Calculated properties

film of Sc2Se3(001) (Fddd) on Ba2TiSi2O8(110) (P4bm) by r²SCAN+rVV10 => W_sep 1.21 J m-2, minimum distance across the interface d_min 1.98 Å, interface dipole barrier 1.02 eV
I4/mmm Pt2Si(100) on C2/c Ba2ZnO3(001) by r²SCAN+rVV10 (remark: this method failed a lab check: work of separation) => W_sep 1.45 J m-2
film of MoSe2(0001) (P63/mmc) on Ba3Nb2O8(01-12) (R-3m), coincidence cell 3 by r²SCAN+rVV10 => W_sep 0.305 J m-2, minimum distance across the interface d_min 3.03 Å, interface dipole barrier 0.437 eV
Ir(111) coating on CaF2(111) by r²SCAN+rVV10 (remark: this method failed a lab check: a work of adhesion's change between two substrates) => W_sep 0.540 J m-2, adhesion work (no more than twice the surface energy of the metal) 0.543 J m-2, contact angle (CA) 144 degrees
film of AlGaAs2(100) (P-4m2) [zincblende (110)] on CuGaSe2(110) (I-42d) by r²SCAN+rVV10 => W_sep 1.55 J m-2, minimum distance across the interface d_min 2.33 Å, interface dipole barrier -0.0418 eV
film of WN(0001) (P-6m2) on Cu(111) (Fm-3m), coincidence cell 3 by r²SCAN+rVV10 => W_sep 4.77 J m-2, minimum distance across the interface d_min 2.48 Å, ΔΦ (WN relative to Cu) 0.307 eV
film of GeO2(100) (P42/mnm) on RuSe2(100) (Pa-3), coincidence cell 2 by r²SCAN+rVV10 => W_sep 0.672 J m-2, minimum distance across the interface d_min 2.30 Å, interface dipole barrier 1.04 eV
film of Ni(110) (Fm-3m) on SrGd2O4(001) (Pnma) by r²SCAN+rVV10 (remark: this method failed a lab check: work of separation) => W_sep 1.53 J m-2
film of BaHfN2(001) (P4/nmm) on BaZrO3(100) (Pm-3m), coincidence cell 3 by r²SCAN+rVV10 => W_sep 1.12 J m-2, minimum distance across the interface d_min 2.24 Å, interface dipole barrier -1.72 eV
P2/c InTaO4(010) on Fdd2 PtF4(010) by r²SCAN+rVV10 => W_sep 0.453 J m-2, minimum distance across the interface d_min 2.28 Å, interface dipole barrier -2.28 eV
film of CdS(110) (F-43m) on CuGaS2(110) (I-42d) by r²SCAN+rVV10 => W_sep 0.519 J m-2, minimum distance across the interface d_min 2.36 Å, interface dipole barrier -0.213 eV
film of ThGe(100) (Fm-3m) on Cu(111) (Fm-3m) by r²SCAN+rVV10 => W_sep 2.47 J m-2, minimum distance across the interface d_min 2.46 Å, ΔΦ (ThGe relative to Cu) -1.10 eV
Fm-3m LaSe(100) on F-43m InAs(100) by r²SCAN+rVV10 (remark: this method failed a lab check: work of separation) => W_sep 1.35 J m-2
Pnma NiGe(101) on R-3m Bi2Te3(0001) by r²SCAN+rVV10 (remark: this method failed a lab check: work of separation) => W_sep 0.940 J m-2
film of Al(111) (Fm-3m) on V3Sb(100) (Pm-3n), coincidence cell 4 by r²SCAN+rVV10 => W_sep 3.30 J m-2, minimum distance across the interface d_min 2.57 Å, ΔΦ (Al relative to V3Sb) 0.506 eV
Au(111) coating on Si-terminated La2SiO5(010) by r²SCAN+rVV10 (remark: this method failed a lab check: a work of adhesion's change between two substrates) => W_sep 0.680 J m-2, adhesion work (no more than twice the surface energy of the metal) 0.682 J m-2, contact angle (CA) 116 degrees
film of ZnS(111)A (F-43m) on Sr2NBr(0001) (R-3m) by r²SCAN+rVV10 => W_sep 0.921 J m-2, minimum distance across the interface d_min 2.42 Å, interface dipole barrier -1.14 eV
film of TaN(100) (Fm-3m) on NbN(100) (Fm-3m) by r²SCAN+rVV10 => W_sep 3.47 J m-2, minimum distance across the interface d_min 2.21 Å, ΔΦ (TaN relative to NbN) -0.127 eV
P63/mmc MoS2(0001) on I-42m Cu2CdGeTe4(103) by r²SCAN+rVV10 => W_sep 0.262 J m-2, minimum distance across the interface d_min 2.29 Å, interface dipole barrier -0.106 eV
Ni(111) coating on tetragonal zirconia-type ZrO2(101) by r²SCAN+rVV10 (remark: this method failed a lab check: a work of adhesion's change between two substrates) => W_sep 1.47 J m-2, adhesion work (no more than twice the surface energy of the metal) 1.47 J m-2, contact angle (CA) 114 degrees [measured: Ni on ZrO2: work of adhesion = 0.9 J/m² (liquid metal)]
film of FeAs2(010) (Pnnm) on ZrO2(100) (P42/nmc) by r²SCAN+rVV10 => W_sep 0.430 J m-2, minimum distance across the interface d_min 1.82 Å, interface dipole barrier 2.06 eV
film of Ca4Bi2O(001) (I4/mmm) on InSe(0001) (P-6m2) by r²SCAN+rVV10 => W_sep 0.349 J m-2, minimum distance across the interface d_min 3.30 Å, interface dipole barrier -0.511 eV
film of Tl(10-10) (P63/mmc) on LiF(100) (Fm-3m) by r²SCAN+rVV10 (remark: this method failed a lab check: work of separation) => W_sep 0.265 J m-2
film of K2PdCl4(001) (P4/mmm) on KCl(100) (Fm-3m) by r²SCAN+rVV10 => W_sep 0.213 J m-2, minimum distance across the interface d_min 3.03 Å, interface dipole barrier -1.16 eV
film of CaCd2P2(10-11) (P-3m1) on AgAlSe2(110) (I-42d), coincidence cell 2 by r²SCAN+rVV10 => W_sep 0.508 J m-2, minimum distance across the interface d_min 2.41 Å, interface dipole barrier -1.23 eV
film of Li2PdO2(001) (Immm) on BaTe2(100) (I4/mcm) by r²SCAN+rVV10 => W_sep 0.440 J m-2, minimum distance across the interface d_min 2.72 Å, interface dipole barrier -1.41 eV
film of CaSb2O6(11-20) (P-31m) on MgWO4(010) (P2/c) by r²SCAN+rVV10 => W_sep 1.28 J m-2, minimum distance across the interface d_min 1.95 Å, interface dipole barrier 0.766 eV
film of Al2O3(0001) (R-3c) on CdS(0001)A (P63mc) by r²SCAN+rVV10 => W_sep 1.20 J m-2, minimum distance across the interface d_min 2.32 Å, interface dipole barrier 0.155 eV
film of TaRu(101) (P4/mmm) on NiSi(001) (Pnma) by r²SCAN+rVV10 => W_sep 4.01 J m-2, minimum distance across the interface d_min 2.31 Å, ΔΦ (TaRu relative to NiSi) 0.00833 eV
film of ThRh3(100) (Pm-3m) on TiAl3(001) (I4/mmm) by r²SCAN+rVV10 => W_sep 5.37 J m-2, minimum distance across the interface d_min 2.39 Å, ΔΦ (ThRh3 relative to TiAl3) 0.559 eV
film of Au(100) (Fm-3m) on SrBr2(001) (P4/n) by r²SCAN+rVV10 (remark: this method failed a lab check: work of separation) => W_sep 0.537 J m-2
film of GaAs(110) (F-43m) on CuBr(110) (F-43m) by r²SCAN+rVV10 => W_sep 0.910 J m-2, minimum distance across the interface d_min 2.29 Å, interface dipole barrier -0.143 eV